Simulation summary

At the r2SCAN level, Nb₂MoWPt₂Al₁₀ (space group Fmm2) shows a mean interatomic distance between tungsten and its 12 nearest neighbouring atoms of 2.784 Å.

According to r2SCAN, VW3Rh8 (space group C2/m) has a mean interatomic distance between tungsten and its 12 nearest neighbouring atoms of 2.695 Å and a mean interatomic distance between vanadium and its 12 nearest neighbouring atoms of 2.683 Å.

According to r2SCAN, CrWB8 (space group Pmmm) has a mean interatomic distance between tungsten and its 12 nearest neighbouring atoms of 2.262 Å.

According to r2SCAN, MoW₈Ir₃Pt₃Al₉ (space group P1) has a mean interatomic distance between tungsten and its 12 nearest neighbouring atoms of 2.829 Å.

At the r2SCAN level, TaW₃Al₁₂ (space group Immm) shows a mean interatomic distance between tungsten and its 12 nearest neighbouring atoms of 2.771 Å.